Computed values

| Formula | Symmetry | Theory | Result |
|---|---|---|---|
| Pt4Sr2SbAs3 | No. 115 | DFT (r2SCAN) | mean Bader basin volume V_Bader of Sr 18.1 Å3; mean Bader basin volume V_Bader of Pt 23.5 Å3; mean Bader basin volume V_Bader of Sb 21.4 Å3; mean Bader basin volume V_Bader of As 19.0 Å3 |
| InRhY | No. 62 | DFT (r2SCAN) | mean Bader basin volume V_Bader of Y 15.8 Å3; mean Bader basin volume V_Bader of Rh 25.8 Å3; mean Bader basin volume V_Bader of In 21.7 Å3 |
| Zn2Ni9Ca | No. 127 | DFT (r2SCAN) | mean Bader basin volume V_Bader of Ca 12.2 Å3; mean Bader basin volume V_Bader of Ni 12.5 Å3; mean Bader basin volume V_Bader of Zn 12.7 Å3 |
| Ac2O2CN2 | No. 164 | DFT (r2SCAN) | mean Bader basin volume V_Bader of Ac 23.2 Å3; mean Bader basin volume V_Bader of C 8.6 Å3; mean Bader basin volume V_Bader of O 16.1 Å3; mean Bader basin volume V_Bader of N 20.1 Å3 |